Calculated properties

According to HSE06 ΔSCF on r²SCAN geometries, a Ga atom (neighbours O at 1.83, 1.84 and 1.86 Å; H at 1.60 Å; nearest metal Zn at 2.87 Å; 1.6 Å from the defect) at an O vacancy holding one H (charge +1; as H on metal; the missing O was bonded to 1 In, 1 Ga and 1 Zn; nearest metals Ga at 1.7 Å, Zn at 2.1 Å, In at 2.3 Å, Zn at 2.8 Å and Zn at 3.0 Å) in amorphous InGaZnO4 (a-InGaZnO4) (remark: not checked against measurements; a learned potential made the glass; without the cell's charged background, about 0.2 eV higher per unit of positive charge) has a ΔE_B(Ga 2p) with respect to the pristine-film Ga average of 0.06 eV.
According to r²SCAN ΔSCF, a Ga atom (neighbours O at 1.79, 1.83, 1.88 and 1.90 Å; nearest metal Ga at 2.91 Å; 2.97 Å from the defect) at interstitial H (charge +1; as a hydroxyl; nearest metals Ga at 2.4 Å, Ga at 2.6 Å, In at 2.6 Å, Ga at 2.8 Å and Ga at 2.9 Å) in a-InGaZnO (In:Ga:Zn = 1:4:1) (remark: not checked against measurements; a learned potential made the glass; includes a lasting rearrangement of the glass; without the cell's charged background, about 0.2 eV higher per unit of positive charge) has a ΔE_B(Ga 2p) with respect to the pristine-film Ga average of 0.45 eV.
At the r²SCAN ΔSCF level, a substitutional F impurity at the N site (FN) in alpha-GaN (charge 0, atom: Ga with 3 N at 1.99 to 2.06 Å, 2.8 Å from the defect) (remark: such values missed their lab check, which had only other elements) shows a Ga 2p core-level shift (CLS) referenced to the ideal bulk crystal of -0.62 eV, an initial-state Ga 2p binding-energy shift with respect to the pristine crystal of -0.23 eV and a ΔE_B(Ga 2p) due to final-state effects (vs. the pristine host) of -0.39 eV.
At the HSE06 ΔSCF on r²SCAN geometries level, a Ga atom (neighbours O at 1.87, 2.00, 2.05 and 2.06 Å; H at 1.52 Å; nearest metal Ga at 3.03 Å; 1.52 Å from the defect) at an O vacancy holding one H (charge -1; as H on metal; the missing O was bonded to 3 Ga; nearest metals Ga at 1.1 Å, Ga at 1.6 Å, Ga at 2.5 Å, Ga at 3.1 Å and Ga at 3.4 Å) in amorphous Ga2O3 (a-Ga2O3) (remark: not checked against measurements; a learned potential made the glass; metals trap two of the electrons, and in HSE06 such forms are almost never as stable as charge +1; without the cell's charged background, about 0.2 eV higher per unit of positive charge) shows a ΔE_B(Ga 2p) with respect to the pristine-film Ga average of -0.57 eV.
According to LAK ΔSCF on r²SCAN geometries, the nearest metal to an H on metal at an O vacancy holding two H (charge 0) in amorphous In-Ga oxide (In:Ga = 3:1) (remark: not checked against measurements; a learned potential made the glass) has a mean shift in Ga 2p core-electron binding energy (ΔCEBE) across 6 sites where the atom is gallium, measured from that element's average in the defect-free film of -0.16 eV, a minimum Ga 2p core-level binding-energy shift over 6 Ga sites (relative to the Ga mean in the defect-free film) of -0.73 eV, a Ga 2p core-level shift (CLS) from the mean Ga 2p BE of the defect-free film, maximum across the 6 sites that are Ga of 0.15 eV and a 1σ spread of the Ga 2p core-level binding-energy shift over 6 sites where that atom is Ga of 0.32 eV.
At the HSE06 ΔSCF level, a Ga atom (bonded to 3 O at 1.80 to 1.87 Å and 1 F at 1.91 Å; bonded to the added F; 0.4 Å into the amorphous InGaZn4O7 from the interface) at an O vacancy with added F (charge +1; 0.3 Å into the amorphous InGaZn4O7 from the interface) in a stack of a-HfO2 on a-InGaZn4O7 (remark: atoms' shifts narrowly missed their lab check; one small model of the interface) shows a Ga 2p chemical shift relative to the same atom in the absence of the defect of 0.69 eV.
At the r²SCAN ΔSCF level, a Ga atom (neighbours O at 1.77, 1.78 and 1.82 Å; nearest metal Ga at 3.20 Å; 2.11 Å from the defect) at an O vacancy (charge +2; the missing O was bonded to 2 In and 1 Ga; nearest metals Ga at 2.1 Å, In at 2.4 Å, In at 2.7 Å, Ga at 3.0 Å and Ga at 3.4 Å) in amorphous indium gallium oxide with an atomic In:Ga ratio of 1:2 (remark: not checked against measurements; a learned potential made the glass; without the cell's charged background, about 0.2 eV higher per unit of positive charge) shows a ΔE_B(Ga 2p) with respect to the pristine-film Ga average of 1.08 eV.
At the HSE06 ΔSCF on r²SCAN geometries level, a Ga atom (neighbours O at 1.83, 1.89, 1.91, 1.99 and 2.17 Å; nearest metal Zn at 2.86 Å) in a-InGaZnO (In:Ga:Zn = 4:2:3) (defect-free, quenched sample 2) (remark: not checked against measurements; a learned potential made the glass) shows a ΔE_B(Ga 2p) with respect to the pristine-film Ga average of 0.07 eV.
At the HSE06 ΔSCF on r²SCAN geometries level, a Ga atom (neighbours O at 1.82, 1.83 and 1.90 Å; H at 1.59 Å; nearest metal Ga at 3.07 Å; 1.59 Å from the defect) at an O vacancy holding one H (charge -1; as H on metal; the missing O was bonded to 2 In and 1 Ga; nearest metals In at 1.9 Å, Ga at 2.1 Å, In at 2.3 Å, Zn at 2.7 Å and Zn at 3.2 Å) in a-InGaZnO (In:Ga:Zn = 2:1:1) (remark: not checked against measurements; a learned potential made the glass; it may ionize in a larger cell; metals trap two of the electrons, and in HSE06 such forms are almost never as stable as charge +1; without the cell's charged background, about 0.2 eV higher per unit of positive charge) shows a ΔE_B(Ga 2p) with respect to the pristine-film Ga average of -0.35 eV.